Calculated properties

When single Sr adatom on a free-standing pristine 1T-HfS₂ monolayer (adatom at its adsorption site, supercell with 48 sheet atoms) is calculated with r2SCAN+rVV10 (remark: the spin state depends on the k-mesh), the highest occupied molecular orbital (HOMO) energy with respect to the vacuum on the atom's side of the sheet is -3.69 eV and the LUMO energy referenced to vacuum at the atom-bearing face is -3.59 eV.
We ran HSE06+rVV10 on r2SCAN+rVV10 geometries on 1H-MoTe₂ monolayer, free-standing, with one top-side Te point vacancy and one Ti atom (at the site where it settles coming from above, 62 atoms per repeat unit of the sheet) and found that its highest occupied molecular orbital (HOMO) energy with respect to the vacuum on the atom's side of the sheet is -5.11 eV and its LUMO energy referenced to vacuum at the atom-bearing face is -3.69 eV.
When isolated Re atom on substrate-free 1H-MoSe₂ single layer with a through-thickness Se divacancy, one Se atom missing from each face at the same lateral site (adatom at its adsorption site, supercell with 79 sheet atoms) is calculated with r2SCAN+rVV10, the highest occupied molecular orbital (HOMO) energy with respect to the vacuum on the atom's side of the sheet is -4.82 eV and the LUMO energy referenced to vacuum at the atom-bearing face is -4.48 eV.
When one Ca atom on free-standing monolayer 1T-PtSe2 with one Se vacancy in the upper face (where it lands from above, in a periodic sheet of 47 atoms) is calculated with HSE06+rVV10 on r2SCAN+rVV10 geometries, the highest occupied molecular orbital (HOMO) energy with respect to the vacuum on the atom's side of the sheet is -5.30 eV and the LUMO energy referenced to vacuum at the atom-bearing face is -4.35 eV.
When Cd single atom + V_S(top) in free-standing 1T-SnS₂ monolayer (at the site where it settles coming from above, 47 atoms per repeat unit of the sheet) is calculated with HSE06+rVV10 on r2SCAN+rVV10 geometries, the highest occupied molecular orbital (HOMO) energy with respect to the vacuum on the atom's side of the sheet is -5.52 eV and the LUMO energy referenced to vacuum at the atom-bearing face is -4.72 eV.
We ran HSE06+rVV10 on r2SCAN+rVV10 geometries on one Ta atom on a suspended 1H-MoS₂ monolayer having a single upper-face S vacancy, with 4% biaxial tensile strain (at the site where it settles coming from above, 80 atoms per repeat unit of the sheet) and found that its highest occupied molecular orbital (HOMO) energy with respect to the vacuum on the atom's side of the sheet is -5.90 eV and its LUMO energy referenced to vacuum at the atom-bearing face is -4.86 eV.
We ran r2SCAN+rVV10 on one Pt atom on free-standing pristine monolayer 1H-MoS₂, at 6% biaxial tension (adatom at its adsorption site, supercell with 81 sheet atoms) and found that its highest occupied molecular orbital (HOMO) energy with respect to the vacuum on the atom's side of the sheet is -5.61 eV and its LUMO energy referenced to vacuum at the atom-bearing face is -5.13 eV.
When lone Cs adatom on a suspended 1H-MoS₂ sheet, one layer thick, where the three S columns around one ring are vacant (adatom at its adsorption site, supercell with 75 sheet atoms) is calculated with HSE06+rVV10 on r2SCAN+rVV10 geometries, the highest occupied molecular orbital (HOMO) energy with respect to the vacuum on the atom's side of the sheet is -5.10 eV and the LUMO energy referenced to vacuum at the atom-bearing face is -4.14 eV.
When an isolated Ta atom on suspended single-layer h-BN containing a V_B, strained 2% biaxially in tension (adatom at its adsorption site, supercell with 71 sheet atoms) is calculated with HSE06+rVV10 on r2SCAN+rVV10 geometries, the highest occupied molecular orbital (HOMO) energy with respect to the vacuum on the atom's side of the sheet is -3.76 eV and the LUMO energy referenced to vacuum at the atom-bearing face is -2.11 eV.
We ran HSE06+rVV10 on r2SCAN+rVV10 geometries on Cs adatom on free-standing 1H-WS₂ monolayer with a WS_6 vacancy, one W removed with all six nearest S (adatom at its adsorption site, supercell with 74 sheet atoms) and found that its highest occupied molecular orbital (HOMO) energy with respect to the vacuum on the atom's side of the sheet is -5.33 eV and its LUMO energy referenced to vacuum at the atom-bearing face is -4.54 eV.
We ran r2SCAN+rVV10 on single Ga atom on free-standing ML 1H-WS₂ with an in-plane S divacancy, both vacancies in the top face at adjacent sites (at the site where it settles coming from above, 79 atoms per repeat unit of the sheet) and found that its highest occupied molecular orbital (HOMO) energy with respect to the vacuum on the atom's side of the sheet is -5.17 eV and its LUMO energy referenced to vacuum at the atom-bearing face is -4.67 eV.
We ran HSE06+rVV10 on r2SCAN+rVV10 geometries on one Ag atom on free-standing pristine monolayer 1H-WSe₂, at 4% biaxial tension (adatom at its adsorption site, supercell with 81 sheet atoms) and found that its highest occupied molecular orbital (HOMO) energy with respect to the vacuum on the atom's side of the sheet is -4.33 eV and its LUMO energy referenced to vacuum at the atom-bearing face is -4.12 eV.